DFT results

DFT (PBEsol) gives tetragonal Ni9Al2Ga in P4/mmm, #123 a net magnetization of 0.17 μB/atom.
DFT (PBEsol) gives the orthorhombic GeS2(100) surface in Fdd2, #43 (9.2 Å thick film) an E_vac − E_VBM of 5.71 eV.
DFT (r2SCAN) gives monoclinic MgCdTeS in Cm, #8 a mass density of 4.260 g cm⁻³, an average nearest-neighbour interatomic distance of 2.566 Å, a lattice parameter along the a axis of 14.44 Å, a unit cell dimension b of 4.354 Å, a c of 7.476 Å and a conventional unit-cell parameter β of 100.6 degrees.
PET-OMat-S (machine-learned potential) gives a neutral platinum vacancy (V_Pt) in rhombohedral Sr2PtAl in R3m, #160 (28-atom supercell, elemental reference states) an E_f of 3.16 eV.
MACE-MPA-0 (machine-learned potential) predicts that oxygen replacing nitrogen (O_N) (site 1 of 4) in orthorhombic Sc7AlN8 in Pmmm, #47 (1 out of 16) has a substitutional energy of -3.45 eV.
hybrid DFT (HSE06) predicts that the orthorhombic Ni8InSn2(001) surface in Immm, #71 (16.4 Å thick film) has an average DOS within approximately ±0.2 eV of the Fermi level of 0.492 states/eV per atom.
DFT (r2SCAN) gives a neutral potassium vacancy (V_K) (site 3 of 3) in monoclinic RbK3Ag2Sb2 in Pm, #6 (supercell of 32 atoms) a mean radial displacement of the defect's first coordination shell (positive outward) of -0.043 Å and a greatest distance moved by any host atom of 0.867 Å.
r²SCAN+D3(BJ)-ATM gives a neutral zinc vacancy (V_Zn) (site 3 of 4) in monoclinic CdZnO2 in Cm, #8 (supercell of 32 atoms) (remark: doubtful: the moment doesn't fit the electron count, so bands are partly filled on this k-mesh) a total spin magnetic moment of the cell of 1.866 Bohr magnetons and a highest spin magnetic moment among all atomic sites of 0.407 Bohr magnetons.